HSE06 on r²SCAN geometries gives an O atom (neighbours Ga at 1.91 Å (which has 4 O), Ga at 1.96 Å (4 O), Ga at 1.99 Å (4 O); 2.26 Å from the defect) at an O vacancy holding one H (charge 0; as H on metal; the missing O was bonded to 3 Ga; nearest metals Ga at 1.8 Å, Ga at 2.0 Å, Ga at 2.6 Å, Ga at 2.7 Å and Ga at 3.0 Å) in amorphous Ga$_2$O$_3$ (remark: not checked against measurements; a learned potential made the glass; it may ionize in a larger cell; this form is never the stable one in HSE06) an isotropic component of the ¹⁷O hyperfine tensor of -217 MHz, a ¹⁷O HFC tensor principal value of least magnitude of -204 MHz, a ¹⁷O hyperfine tensor eigenvalue of second-largest magnitude of -205 MHz and a ¹⁷O hyperfine tensor eigenvalue of greatest magnitude of -243 MHz.